[PBEsol on r2SCAN geometries] molybdenum disilicide (MoSi2) [I4/mmm], point defect K_Si (remark: not checked against measurements; may not be converged with the cell's size): heat of solution of potassium (references: bulk K and bulk Si) = 6.56 eV
[RPBE//rev-vdW-DF2] Ru(acac)2(CO)2* → Ru(acac)2(CO)* + CO* on O-modified Ru(0001) (O coverage 5.0 nm⁻²), 1.59 nm² cell, acac: acetylacetonate (remark: the reactant is unbound in this method, so this means little): barrier height from the adsorbed reactant to the transition state = 0.26 eV
[PBEsol + non-self-consistent spin-orbit coupling on rescaled r2SCAN geometries] Pt2Al3 [P-3m1], free-standing 0.63 nm thick (01-12) film, 9 atomic layers: N(EF) = 0.350 states/(eV atom)
[DFT (r2SCAN)] amorphous In-Ga-Zn-O (In:Ga:Zn = 1:3:2), O atom (neighbours Ga at 1.85 Å (which has 4 O), Ga at 1.90 Å (3 O), In at 2.16 Å (5 O), Zn at 2.40 Å (5 O); 3.81 Å from the defect) at an O vacancy holding one H (charge 0; as H on metal; the missing O was bonded to 2 Ga and 1 Zn; nearest metals Ga at 2.0 Å, Zn at 2.0 Å, Ga at 2.1 Å, Ga at 3.4 Å and Zn at 3.9 Å) (remark: a learned potential made the glass; this form is never the stable one in HSE06): local s spin magnetization inside the PAW sphere = 0.007 electrons, p-projected spin density integrated over the atomic PAW sphere = 0.046 electrons
[DFT (r2SCAN)] monoclinic hafnium oxide, (v_O + Ba_Hf) complex, in its lowest form at each charge (remark: not checked against measurements): V_rel (q = 0) = 8.2 Å3, dE_f/dε for biaxial strain in the (001) plane, tension positive, q = 0 = -205 meV/%, ∂E_form/∂ε for [100] uniaxial loading with free lateral relaxation, tensile strain positive, charge 0 = -1 meV/%
[ωB97X-D3(BJ)] gas-phase reaction MoH2Cp2 + Si(OOH)(OSiH3)3 → MoH(OOSi(OSiH3)3)Cp2 + H2, second reactant: a molecular model of a hydroperoxide; surface modeled: silica: Mo–H bond distance (reacting bond, first reactant) = 1.67 Å, Mo–H Mayer bond order in the first reactant (reacting bond) = 0.84, Hirshfeld partial charge on the Mo atom of the first reactant = 0.35 e, bond distance d(H–O) (reactant 2, reacting bond) = 0.97 Å, second-reactant Mayer bond order for the H–O bond that undergoes reaction = 0.96
[RPBE ΔSCF on r2SCAN+rVV10 geometries] bare (111)-oriented rhodium surface, F atom (in F5W; bonded to W; F-W 1.89 Å) of the adsorbed product of the step WF6 → WF5* + F*, coverage 1.01 per nm² (remark: its lab check passed, but had no case like this; the product may have lower forms; a charge-transfer final state, so the main line may lie higher): F 1s core-level binding energy (CLBE, Fermi-level reference, aligned to one measured peak) = 683.34 eV
[DFT (r2SCAN)] amorphous In-Ga-Zn oxide (In:Ga:Zn = 5:1:6), O atom (bonded to 2 In and 2 Zn; to 1 In and 3 Zn without the defect; 2.50 Å from the defect) at an O vacancy (charge +2; the missing O was bonded to 1 In and 2 Zn; nearest metals In at 2.2 Å, Zn at 2.7 Å, Zn at 2.8 Å, Zn at 2.8 Å and Zn at 3.0 Å) (remark: not checked against measurements; a learned potential made the glass; includes a lasting rearrangement of the glass; without the cell's charged background, about 0.2 eV higher per unit of positive charge; with the core hole its sign may differ): initial-state contribution to the O 1s binding energy shift from the average over O atoms in the defect-free film = 0.13 eV, initial-state ΔBE(O 1s) vs. the same atom without the defect = 0.20 eV
[transition-state theory on HSE06-D3(BJ)//r2SCAN+rVV10] In2O3(111) (bixbyite, Ia-3, fluorinated surface, 3.4 F/nm²), ligand transfer F* + Al(CH3)3 → CH3* + AlF(CH3)2, which hands CH3 to a top In atom (originally bonded to 3 O and 3 F; already with 2 CH3 in place of as many F; already 2.7 Å from its original site), 1.78 nm² cell (remark: r2SCAN+rVV10 missed its lab check on barriers; a higher saddle may lie on the way; the products lie above the transition state; the reagent may bind far more strongly at the surface's O): log10 of the surface reaction rate constant in s⁻¹ at 150 °C, from the adsorbed state = 2.3, log10 of the surface reaction rate constant in s⁻¹ at 250 °C, from the adsorbed state = 4.3, log10 of the surface reaction rate constant in s⁻¹ at 350 °C, from the adsorbed state = 5.7
[DFT (r2SCAN)] InAlP2:Ge (P-4m2, 12.5% of In sites, [Ge] = 1.4×10²¹ cm⁻³), ordered alloy, periodic array of neutral dopants, at the undoped r2SCAN lattice, no spin-orbit coupling (remark: not checked against measurements): calculated centroid of the majority-spin Ge s-derived in-gap level, measured from the valence band maximum = 1.66 eV, calculated E_min − E_VBM of the majority-spin Ge s in-gap band = 1.35 eV, calculated majority-spin Ge s gap-level top, E − E_VBM = 1.82 eV, filling fraction of the majority-spin Ge s state in the bandgap = 87 %, percentage of the majority-spin Ge s in-gap level residing on the Ge atom = 28 %
[DFT (r2SCAN)] gallium phosphide (GaP), (Si_Ga + Cd_Ga) complex, charge 0, Cs symmetry, local vibrational mode: the highest of 3, mainly a stretch of P-Si: Δω_harm (²⁸Si→³⁰Si at defect Si) = -9.0 cm-1
[DD-PBE0 on HSE06 geometries] m-zirconia, point defect Te_O, charge -1, spin 1/2, on the O site with 3 Zr at a mean 2.09 Å, about C1 symmetry, nucleus: Zr with 6 O at 2.11 to 2.26 Å and 1 Te at 2.60 Å, with the most spin (remark: hardly checked against measurements for such a metal; the orbital term is left out, and may be large; the isotropic part lacks core polarization): b(⁹¹Zr) (axial hf coupling, A∥ = a + 2b) = 11.1 MHz
[PBEsol+SOC + Landauer transport] fcc Ir(111)/FeB-type TiSi(010) interface, listed from the bottom up, matched at 15:3 surface cells, strained by up to 1.3%, each crystal's close-packed rows turned from the last one's by 8° (remark: the same calculation in r2SCAN missed its lab check on sharp joins of pure metals; an idealized interface): specific resistance (resistance × area) = 4.39 fΩ m², mean electron reflection probability for incidence from the lower Ir = 91.7 %, R̄ for electrons incident from the upper TiSi = 40.8 %, Landauer conductance per unit cross-sectional area = 0.1509 ×10¹⁵ S/m²
[RPBE//r2SCAN+rVV10] Ge(100)-(2×1) with H-Ge-Ge-H surface dimers, reaction Ge-H* + SiH(NMe2)3 → Ge-SiH(NMe2)2* + HNMe2 (ligand exchange on a hydrogen-ended surface), 1.28 nm² cell (remark: not checked against measurements): Ea from the adsorbed state = 0.96 eV, ETS relative to separated reactants = 1.41 eV, activation energy of the reverse reaction starting from the adsorbed products = 0.19 eV
[DFT (r2SCAN)] amorphous In-Ga-Zn-O (In:Ga:Zn = 1:1:4), metal with the most spin at an O vacancy holding one H (charge 0; with one electron trapped on metals) (remark: not checked against measurements; a learned potential made the glass; this method's Ga and In couplings were 30 to 70% too small in two measured radicals; the isotropic part lacks core polarization; such forms are almost never the stable ones; some sites may ionize in a larger cell; some sites have a separate and much higher structure than the next lower charge's): isotropic part of the ¹¹⁵In hyperfine tensor, mean over 4 sites where that is In = 5075 MHz, ¹¹⁵In contact hyperfine constant (min over sites where that atom is In, N = 4) = 2350 MHz, ¹¹⁵In isotropic hyperfine constant A_iso (highest of the 4 sites at which that atom is In) = 7119 MHz, 1σ scatter of the indium-115 isotropic hyperfine interaction over 4 sites where that metal is In = 2063 MHz, mean isotropic ⁶⁹Ga hyperfine coupling constant over 5 sites where that is Ga = 1790 MHz, lowest isotropic ⁶⁹Ga hyperfine coupling constant among 5 sites where that is Ga = 1194 MHz
[HISS] O vacancy with added H near the interface of Hf0.5Zr0.5O2/SiO2 on Si(001), 0.1 Å into the amorphous Hf0.5Zr0.5O2 from interface 2, the first interface of SiO2 with Hf0.5Zr0.5O2 (remark: one site in one model; one charge is only metastable; the passivant doesn't stay bonded at the defect; includes a wider rearrangement of the stack; its depth differs with its charge; the same calculation in HSE06 missed its lab check): (+1/0) charge transition level above the Si VBM = 2.12 eV, (+1/-1) charge transition level above the Si VBM = 1.76 eV
[PBE0-D3(BJ)//ωB97X-D3(BJ)] exchange reaction HfH3F(g) + AlH3(g) → HfH4(g) + AlH2F(g) (remark: not checked against measurements): ΔrH(298 K) = 67.8 kJ/mol
[hybrid DFT (HSE06)] diamond (carbon), point defect Zr_C, charge -1, spin 1/2, about D2d symmetry, nucleus: Zr with 12 C at 1.93 to 2.60 Å, part of the defect and with the most spin: spin density integrated over the atom's Voronoi cell = 0.493 electrons, integrated s spin density inside the atomic PAW sphere = 0.036 electrons, p-projected spin magnetization within the atom's PAW sphere = -0.004 electrons, integrated d spin density inside the atomic PAW sphere = 0.401 electrons
[HSE06 ΔSCF on r2SCAN geometries] amorphous In-Ga-Zn oxide (In:Ga:Zn = 1:4:1), O atom (neighbours Ga at 1.94 Å (which has 5 O), In at 2.13 Å (5 O), Ga at 2.15 Å (5 O), In at 2.18 Å (6 O); 2.41 Å from the defect) at an O vacancy holding one H (charge +1; as H on metal; the missing O was bonded to 1 In, 2 Ga and 1 Zn; nearest metals Ga at 1.8 Å, Zn at 2.1 Å, Ga at 2.3 Å, In at 2.4 Å and Ga at 3.5 Å) (remark: not checked against measurements; a learned potential made the glass; without the cell's charged background, about 0.2 eV higher per unit of positive charge): O 1s binding energy relative to the average for oxygen in the defect-free film = 0.34 eV
[rev-vdW-DF2//r2SCAN+rVV10] a-Si3N4 with 4.3 NH2/nm² and 4.3 NH/nm², etch step (*N)2(*NH)Si(NH2) + HF(g) + H2O(g) → (*N)(*NH)SiF(NH2) + *NH + H2O(g) (HF breaking the Si-N back bond (to *N), with H2O as the proton's relay), at the Si that starts bonded to N at 1.71, N at 1.71, N at 1.81 and N at 1.85 Å, whose 1.81 Å bond breaks, 1.16 nm² cell (remark: not checked against measurements; its edge-sharing tetrahedra may be unusually reactive; one patch of a glass that a learned potential made; one site of one small amorphous model; the surface is metastable, as it has a lower form): energy of reaction for infinitely separated reactants and products = -0.94 eV, reaction energy from separated reactants to adsorbed products = -1.46 eV
[hybrid DFT (HSE06)] rhombohedral lanthanum aluminate [R-3c], point defect Mn_i, in the lowest form on its migration path (remark: rough, as the host's stress is far from linear; a rival form or path lies close; not checked against measurements): trace of the relaxation volume tensor for q = +2, EF at the VBM = 18.5 Å3, relaxation volume for q = +2, EF at the CBM = 15.6 Å3
[RPBE//r2SCAN+rVV10] ScF3(100) at its fivefold site, reaction Sc(NMe2)2* + F* + Ga(NMe2)3(g) → Sc(NMe2)3* + GaF(NMe2)2(g) at a top Sc atom (originally bonded to 5 F), 1.62 nm² cell (remark: not checked against measurements; a state may be metastable; includes a rearrangement of the surface): reaction energy of ligand uptake = 0.92 eV
[r2SCAN+rVV10] polar orthorhombic (Pca21) HfO2 with S on 3.12% of the anion sites, stress-free, Hf32O62S2 cell, uniform polarization reversal with oxygen crossing the cation planes, through Pbcm: volume per cation at the transition state = 33.08 Å3, calculated energy band gap (at the transition state) = 3.33 eV
[rev-vdW-DF2] AlH(CH3) adsorbed on Al/Sc-terminated Al3Sc(111) precovered with 2.5 Me-amd per nm², 2.03 nm² cell, Me-amd: N,N'-dimethylacetamidinate (remark: this method missed its lab check on clean surfaces): energy of formation from Al(s) and CH4(g) = -0.18 eV